First-principles data

formula & symmetry & case & functional & remark & result \\
\hline
RhSb & Pnma & (001) surface, 15.8 Å film & r²SCAN+SOC & doubtful: it includes the strain energy of another functional's geometry & surface energy σ 1.0 J/m² \\
Cu3Au-type PtNi$_{3}$ & - & palladium dopant on a nickel site (Pd$_{\mathrm{Ni}}$), on 1 of 24 sublattice sites & DFT (PBEsol) & - & ΔE$_{sub}$ 0.3 eV \\
BaAlInPo4 & I222 & - & PET-MAD-S 1.6 (machine-learned potential) & - & ΔH$_{f}$ -0.8 eV/atom \\
(010) orthorhombic iron tetraboride surface & - & 7.9 Å thick & DFT (PBEsol) & - & DOS within ~0.2 eV of E$_{F}$ 0.336 states/eV per atom; spin polarization around the Fermi energy -15.49 %; largest single-site spin moment (m$_{max}$) 0.449 μB \\
Fe$_{2}$Ni$_{3}$Cu & #123 & - & PET-OMat-S (machine-learned potential) & - & lowest zone-center optical phonon frequency (negative if imaginary) 106.5 cm^-1 \\
LaPdIn & #157 & neutral lanthanum-site vacancy (V$_{\mathrm{La}}$), 27-atom simulation cell, with respect to the elemental phases & r²SCAN+SOC & doubtful: it includes the strain energy of another functional's geometry & formation enthalpy 3.3 eV \\
ZrReSe$_{4}$ & #2 & - & r2SCAN meta-GGA & - & DOS within ~0.4 eV of E$_{F}$ 0.445 states/eV per atom \\
Sc$_{3}$In$_{3}$Ga$_{2}$N$_{8}$ & #8 & neutral indium antisite on the gallium site (In$_{\mathrm{Ga}}$) (6-fold site), supercell of 48 atoms & HSE06 hybrid DFT & - & calculated widest band gap in the vicinity of the Fermi level 2.332 eV; calculated energy separation between the highest filled and lowest empty states 2.332 eV \\
bismuth sulfide & #2 & neutral bismuth-site vacancy (V$_{\mathrm{Bi}}$) (site 3 of 3), supercell of 30 atoms & r2SCAN meta-GGA & doubtful & M$_{tot}$ per cell 0.334 μB; largest single-site spin moment (m$_{max}$) 0.052 μB \\
CrRh3 & P-6m2 & (11-20) surface, 4.0 Å film & r2SCAN meta-GGA & - & DOS within ~0.2 eV of E$_{F}$ 1.350 states/eV per atom \\
strontium hydride iodide & #129 & freestanding sheet, 1-layer slab & HISS & - & calculated min. direct gap 5.572 eV \\
CrMoPt6 & P-6m2 & - & HSE06 hybrid DFT & doubtful & ΔH$_{f}$ -0.3 eV/atom \\
(11-20) SrPdGa$_{2}$ surface & #166 & 4.3 Å thick & r2SCAN meta-GGA & - & work function Φ 3.5 eV \\
ScTi$_{2}$Zn$_{6}$ & #191 & - & DFT (PBEsol) & - & bulk modulus B$_{0}$ 106 GPa \\
Pd$_{5}$AuCu$_{2}$ & #139 & - & HSE06 hybrid DFT & - & ΔH$_{f}$ -0.1 eV/atom \\
(010) zinc metastannate surface & #30 & 3.9 Å thick & rigid-ion Morse (force field) & - & surface energy σ 1.6 J/m² \\
Mg$_{4}$As$_{3}$ & #220 & neutral magnesium-site vacancy (V$_{\mathrm{Mg}}$), 56-atom cell, Mg-rich growth conditions & DFT (PBEsol) & - & formation enthalpy 2.1 eV \\
Ca$_{2}$CuAl$_{3}$ & #194 & - & SevenNet-l3i5 (machine-learned potential) & - & bulk modulus B$_{0}$ 58 GPa \\
PuIn & #123 & - & DFT (PBEsol) & - & V/N 24 Å^3/atom \\
Ti$_{5}$Sn$_{3}$ & #193 & arsenic dopant on a tin site (As$_{\mathrm{Sn}}$), on 1 of 12 sublattice sites & r2SCAN meta-GGA & - & lattice parameter along the a axis 8.008 Å; unit cell dimension c 5.410 Å; average bond length at the dopant site (11 nearest neighbors) 2.817 Å; volume change per atom -1.355 % \\
In2Te & C2/m & (100) surface, 12.5 Å film & DFT-LDA & - & DOS within ~0.2 eV of E$_{F}$ 0.244 states/eV per atom \\
MgHg3Te4 & Pmn21 & neutral Te vacancy (site 3 of 3), 32-atom cell & r²SCAN0 & - & calculated widest band gap in the vicinity of the Fermi level 2.085 eV; calculated energy separation between the highest filled and lowest empty states 2.085 eV \\
(11-20) CoPtNi$_{5}$ surface & #160 & 5.1 Å thick & r2SCAN meta-GGA & - & DOS within ~0.2 eV of E$_{F}$ 0.900 states/eV per atom; spin polarization around the Fermi energy -61.25 %; largest single-site spin moment (m$_{max}$) 2.033 μB \\
W$_{2}$Co & #140 & - & SCAN+rVV10 & - & DOS within ~0.2 eV of E$_{F}$ 0.801 states/eV per atom \\
KNaGe$_{2}$As$_{2}$ & - & (11-20) slab, t ≈ 8 Å, outermost Na atoms replaced with Li & DFT (PBEsol) & doubtful: the cells may differ in a second way, such as a distortion that only some of them made, so their differences needn't come from the stated change & ionization energy 3.1 eV \\
(001) TaPd$_{3}$ surface & #11 & 9.0 Å thick & TM & doubtful: it includes the strain energy of another functional's geometry & surface energy σ 2.3 J/m² \\
strontium titanate & #11 & - & HSE06 hybrid DFT & - & shortest interatomic contact 1.744 Å \\
Mo$_{2}$S$_{3}$Te & #10 & neutral native sulfur interstitial (S$_{\mathrm{i}}$), 24-atom simulation cell, with respect to the elemental phases & MACE-MPA-0 (machine-learned potential) & doubtful: it includes the strain energy of another functional's geometry & formation enthalpy 1.1 eV \\
KZnSb & #187 & neutral zinc-site vacancy (V$_{\mathrm{Zn}}$), 24-atom simulation cell, with respect to the elemental phases & PET-OMat-S (machine-learned potential) & - & formation enthalpy 1.2 eV \\
Cd3Zn2Se2Te3 & R3m & (11-20) surface, 8.7 Å film & HISS & - & electron affinity (EA) 3.6 eV \\
HfRh$_{3}$Ge$_{2}$ & #194 & - & PET-MAD-S 1.6 (machine-learned potential) & - & ΔH$_{f}$ -0.8 eV/atom \\
Fe2Ni5 & R-3m & - & EAM (force field) & - & lowest zone-center optical phonon frequency (negative if imaginary) 56.32 cm^-1 \\